Computed values

HBr on fluorinated monoclinic HfO2(-111) with 18.3 F/nm² (molecularly adsorbed at 0.76 per nm²) was studied in ωB97M-V//r²SCAN+rVV10 (remark: not checked against measurements; the surface is metastable, as it has a lower form), where its E_ads (negative for stable adsorption) equals -0.38 eV.
Within HSE06, Pt3Lu5 (space group No. 193) (r2SCAN lattice parameters and atomic positions) is found to have an average Fermi velocity of 3.59 ×10⁵ m/s.
Within r²SCAN, Na at the Zr position in m-zirconium(IV) oxide (remark: this charge state isn't settled) is found to have a QTAIM charge of the Na atom with the defect in the +1 charge state of 0.86 e, a QTAIM charge of the Na atom with the defect in the -1 charge state of 0.87 e and a QTAIM charge of the Na atom with the defect in the -3 charge state of 0.87 e.
Within HSE06 on r²SCAN geometries, C2/m β-Ga2O3 with 8.33% Ce-for-Ga substitution (3.2×10²¹ dopants per cm³) (periodic supercell, dopant charge state q = 0, site next to 6 O, undoped r2SCAN cell parameters, SOC not included) (remark: not checked against measurements; the valence band edge is ill-defined) is found to have a calculated VBM-referenced mean energy of the in-gap impurity band (IB) for majority spin of 3.63 eV, a calculated energy of the in-gap impurity band bottom in the majority-spin channel with respect to the valence band edge of 3.62 eV, a calculated majority-spin in-gap impurity band maximum above the valence band edge of 3.64 eV, a fractional occupation of the majority-spin impurity band in the band gap of 100 %, a Ce character of the majority-spin in-gap impurity band of 98 % and a fraction of the majority-spin in-gap impurity band localized on the nearest neighbors of Ce of 1 %.
Within r²SCAN-D4/SMD//B3LYP-D4, Si–O bond scission by HF(aq) at SiF2-O in the SiF2O(SiH2O) ring model of strained SiO2 (3 additional explicit water molecules, 1 M etchant, associative pathway, not the lowest path found) (remark: this method missed its lab check; rough, as a constrained structure stands in for a saddle) is found to have a Gibbs free energy barrier at 25 °C (largest rise from the reactants or any preceding minimum) of 34.8 kJ/mol.
the dissociation of adsorbed PO into adsorbed O and P on the Ni-terminated δ-Ni2Si(100) surface (lattice parameters b < a < c) was studied in rev-vdW-DF2 (remark: not checked against measurements; the surface itself rearranges), where its energy of reaction with all species adsorbed separately equals -0.59 eV.
Within HSE06 on r²SCAN geometries, an O atom (bonded to 4 Zn at 1.90 to 2.01 Å) in a-GaZnO (Ga:Zn = 1:1) (no defects, quench #1) (remark: such values missed their lab check; a learned potential made the glass) is found to have a ¹⁷O quadrupolar coupling constant C_Q of -1.45 MHz.
A surface Ru atom (bonded to H and 9 Ru, and to S of the adsorbate; 0.1 Å above the adsorbate-free surface's top heavy atom) beside reacted PhSH (split into C6H5S (on Ru) and H (on Ru)) on adsorbate-free Ru (0001) facet (at a coverage of 0.99/nm²) was studied in r²SCAN on r²SCAN+rVV10 geometries (remark: other products may be lower), where its ground-state partial charge on Ru from Bader analysis equals 0.11 e and its Bader charge of Ru with the core hole (hole charge included) equals -0.19 e.
Within HSE06 (relaxed in HSE06), the O-site N dopant in amorphous InGaZnO (In/Ga/Zn = 2/1/3) (O site, original bond lengths 1.89 Å (Ga), 2.09 Å (In), 2.19 Å (In)) (remark: a learned potential made the glass; not checked against measurements, and a related check on crystals missed; one site in one model; may include the glass's own relaxation) is found to have a donor level (+/0) below Ec of 0.33 eV, an acceptor level (0/-) below Ec of 0.35 eV, a transition level (+/-) above Ev of 1.84 eV, a donor level (+/0) above Ev of 1.85 eV and an acceptor level (0/-) above Ev of 1.83 eV.
Within PBE0-D3(BJ), gaseous TeMe(NHMe) is found to have a permanent electric dipole moment of 1.83 D, an ε_HOMO of -5.86 eV, a calculated HOMO-LUMO separation of 5.18 eV, a zero-point correction of 237.7 kJ/mol, an entropy at 298 K and standard pressure of 350 J/(mol K) and an ω of the strongest IR band (harmonic) of 507 cm⁻¹.
Within CCSD(T)//ωB97X-D3(BJ), gaseous Mo(C2H4)(CO) (name: carbonyl(ethylene)molybdenum) (remark: not checked against measurements; a ground state's spin is unsure) is found to have a vertical IE of 7.08 eV, an IE_ad of 6.36 eV, a vertical electron affinity of 0.64 eV, an adiabatic electron affinity of 1.06 eV and a vertical electron detachment energy of the anion of 1.08 eV.
Within ωB97M-V//ωB97X-D3(BJ), gaseous GaMe(NHtBu) (name: (tert-butylamido)(methyl)gallium) is found to have a Ga 4p character of the vertically ionized orbital of 34 %, a Ga 4s character of the vertically ionized orbital of 30 %, a C 2p character of the vertically ionized orbital of 14 %, a H 1s character of the vertically ionized orbital of 6 %, a N 2p character of the vertically ionized orbital of 4 % and a contribution from outside the free atoms' occupied shells to the orbital emptied by vertical ionisation of 7 %.
Within r²SCAN, F trapped at a vacancy of Ti in Ti2N (space group P42/mnm) (F next to 5 Ti and 2 N, including the vacancy's formation, F taken from HF with release of H2, removed Ti referred to the pure element) (remark: not checked against measurements) is found to have an E_sol (no ZPE) of 2.49 eV and a ZPE-corrected solution energy of 2.43 eV.
an interstitial H defect in the near-interface region of an amorphous Al2O3/bixbyite In2O3(001) stack (4.9 Å into the amorphous Al2O3 from interface 2, bonded to 1 O at charge +1, bonded to 2 Al at charge -1, Fermi level at the VBM of bixbyite In2O3, against H2 molecules) was studied in HISS (remark: one site in one model; not checked against measurements), where its E_form(q = +1) equals -3.83 eV, its E_form(q = 0) equals 2.41 eV and its E_form(q = -1) equals 5.53 eV.
Within scalar-relativistic r²SCAN, the isolated neutral P–Lu diatomic system (lowest state identified, negative values mean the lutetium end is negative) is found to have a μ at 0.6 Å separation of 2.78 D, a μ at 0.7 Å separation of 3.34 D, a μ at 0.8 Å separation of 3.50 D, a μ at 0.9 Å separation of 3.39 D, a μ at 1 Å separation of 1.63 D and a μ at 1.1 Å separation of 1.85 D.
Within ωB97M-V//PBE0-D3(BJ), the gas-phase reaction Si(CH3)3(OC(CF3)(CHC(CF3)(O))) → Si(CH3)3(OH) + CF3CCC(CF3)O (remark: this method missed its lab check on main-group barriers) is found to have an enthalpy of activation at 298 K for a single step of 305.9 kJ/mol.
Within r²SCAN+rVV10, GeBr4 adsorbate on the (101) surface of α-cristobalite SiO2 with a single silanol coverage of 4.9 per nm² (molecularly adsorbed at 0.61 per nm²) (remark: this method missed its lab check) is found to have an E_ads (negative for stable adsorption) of -0.52 eV.
C (carbon) (space group No. 227) (sheared along [11-2] on (111), cell otherwise free to relax) was studied in RPBE (remark: not checked against measurements), where its γ_eng at τ_peak equals 30.4 %.
Within r²SCAN, interstitial O at the coincidence interface of C54 TiSi2(001) with bcc Ta(110) (one solute per 1.18 nm² of interface, 6:15 commensurate surface cells, twist angle 10.7°, in-plane strains of 1.6% and 0.2% in Ta, axes chosen so that a < b < c) (remark: this method missed its lab check; an idealized interface, with no sites tried inside the Ta; the conductor would break within itself first) is found to have a Rice-Wang embrittlement energy per solute atom, signed negative for embrittlers and positive for cohesion enhancers, solute ending up on the TiSi2 fracture surface of -0.62 eV and a ΔW_sep (solute on the TiSi2 fracture surface) of -0.08 J m-2.
Within ωB97M-V//r²SCAN+rVV10, the reaction GeH2* → Ge* + H2(g) (elimination from an adsorbed fragment; the group's H leaves with one of its own H atoms) bridging neighbouring atoms of two dimers in one row (Ge and Ge) on otherwise H-passivated Si(001)-2×1 surface with Ge as the topmost atomic layer (2.36 nm² supercell) (remark: not checked against measurements; a lower path may exist) is found to have a forward reaction barrier, Ea,fwd of 1.82 eV and a backward barrier from the adsorbed products of 1.13 eV.
Within r²SCAN, wurtzite Al0.67Sc0.33N with Ti on 4.17% of the cation sites and C on 4.17% of the anion sites (no applied stress, one SQS realization with cell contents Al30Sc16Ti2C2N46) is found to have an ε11^S (static, ⊥ c) of 9.98 and a c-axis static dielectric constant, strain-clamped of 14.04.
Within r²SCAN-D4//ωB97X-D3(BJ), gaseous NbO(OMe) (name: methoxooxoniobium) (remark: the singlet is spin-contaminated, so the true gap is probably about twice this) is found to have a singlet–triplet electronic energy gap (ES − ET) of 0.16 eV.
Co migration by the vacancy mechanism in ZrN (space group Fm-3m) (on Zr's site, paired with a vacancy of Zr, rich limits set by the pure elements or spontaneous vacancies, ignoring other compounds) was studied in PBEsol on r²SCAN geometries (remark: the same calculation in r2SCAN missed its lab check; diffusion in real samples may be far faster), where its Ea for diffusion, equilibrium cv, Zr-rich equals 5.50 eV and its Ea for diffusion, equilibrium cv, N-rich equals 2.53 eV.
Within LAK on r²SCAN geometries, an O atom (bonded to 1 In, 1 Ga and 2 Zn; 2.77 Å from the defect) at interstitial H (charge -1; as H on metal; nearest metals Zn at 1.6 Å, Zn at 1.8 Å, In at 2.9 Å, Zn at 3.0 Å and In at 3.3 Å) in amorphous oxide with a metal composition of In:Ga:Zn = 1:1:4 (remark: such values missed their lab check; a learned potential made the glass; usually not the lowest form at this charge) is found to have a ¹⁷O quadrupolar coupling constant C_Q of -2.52 MHz.